Compound; Symmetry; Theory; Result
tetragonal Zr8FeCoZn2; I4/mmm, no. 139; DFT-PBEsol; lowest optical-branch frequency at the BZ center (negative for an imaginary mode) 70.58 cm-1
tetragonal Rb2NaAuH6; I4/mmm, no. 139; DFT-r2SCAN; ΔEf -0.19 eV/atom